Simulation summary

reaction Al(N(CH3)2)I2* → AlI2* + N(CH3)2* on Al-terminated θ-CuAl2(001) by rev-vdW-DF2 (remark: this method puts whole depositions too far uphill) => reaction energy at infinite separation of the adsorbed species 0.29 eV